{"compound": "Sc2In3AlN6", "space_group": "C2/m", "method": "r²SCAN", "unit cell dimension a [Å]": 5.568, "lattice parameter b [Å]": 9.622, "cell length c [Å]": 5.513, "density ρ [g/cc]": 6.518, "mean nearest-neighbour distance [Å]": 2.185, "conventional unit cell angle β [°]": 109.8}
{"compound": "rhombohedral Br2 Cs3 I2 Rb1", "space_group": "R-3m, no. 166", "system": "Te_I, 1 in 8", "method": "PBEsol", "unit cell dimension a [Å]": 5.136, "cell length c [Å]": 51.58, "doped-site bond distance d_avg, averaged over the 6 nearest neighbours [Å]": 3.811, "per-atom volume change ΔV/V0 [%]": 0.039}
{"compound": "La2Sb2TeS", "space_group": "P4/nmm", "method": "PBE", "unit cell dimension a [Å]": 4.291, "cell length c [Å]": 18.97}
{"compound": "rhombohedral As2 Ni1 Sn1", "space_group": "R3m, no. 160", "method": "PBE", "unit cell dimension a [Å]": 3.988, "cell length c [Å]": 20.47, "density ρ [g/cc]": 5.781, "mean nearest-neighbour distance [Å]": 2.412, "min. internuclear distance [Å]": 2.316}